Computed values

With r2SCAN on HSE06 geometries, we obtain for the H_{i}–C_{B} pair in zinc-blende boron nitride (charge -1, spin 1/2, about Cs symmetry, nucleus: B with 4 N at 1.54 to 1.57 Å, 2.43 Å from the atom with the most spin, mean of 2 alike) (remark: this charge is never the stable one) a quadrupole coupling eQVzz/h of ¹¹B of -0.15 MHz and a net spin on the atom (in its Voronoi cell) of 0.021 electrons.